Mg5Hg2S6Se (space group Imm2) by DFT (PBEsol) -> volume 23.8 Å³ per atom